First-principles data

r2SCAN gives F$_{7}$PdY (P2$_{1}$) a reaction energy for F$_{2}$ evolution of 2.49 eV per molecule and a weight fraction released as F$_{2}$ in the first step of 5.8 %.

r2SCAN gives Al$_{3}$F$_{17}$Sn$_{2}$ (C2/c) (remark: the crystal is unstable) a reaction energy for F$_{2}$ evolution of 4.49 eV per molecule.